{"formula": "In interstitial in a-Zr2Al2O7", "case": "defect charge +3, energetically preferred site of each cell, arithmetic mean over cells", "xc": "DFT (r2SCAN)", "remark": "this method missed its lab check; a learned potential made the glass", "d_NN of In [angstrom]": 2.06}
{"formula": "CdTe (cadmium(II) telluride)", "sg": "F-43m", "case": "substitutional In on the Cd site at the Cd-core 30° Shockley partial, Burgers vector 1/6⟨112⟩, line along ⟨110⟩, glide plane (111), core structure: glide set, unreconstructed, one defect per 18.5 Å of line", "xc": "DFT (r2SCAN)", "distance between In and its closest neighboring atom at the core, charge +1 [angstrom]": 2.80, "net atomic charge of In at the dislocation core from Löwdin population analysis, charge state +1 [e]": 0.18, "separation between the most favourable binding site and the centre of the dislocation core in charge state +1 [angstrom]": 6.4, "excess Voronoi volume, in the undecorated dislocation core, of the lowest-energy site for defect charge +1 [%]": -1.2}
{"formula": "Ge", "sg": "Fd-3m", "case": "In on Ge's site at the 30° Shockley partial, Burgers vector 1/6⟨112⟩, line along ⟨110⟩, glide plane (111), core structure: glide set, with its core atoms paired along the line, one defect per 16.1 Å of line", "xc": "DFT (r2SCAN)", "shortest interatomic distance from In in the bulk crystal (charge state -1) [angstrom]": 2.56, "q_Löwdin(In), bulk, defect charge -1 [e]": 0.05}